## Hf2ZrNi2Pd2Sb4 [Pm]
HSE06 hybrid DFT results
calculated electronic band gap: 0.00 eV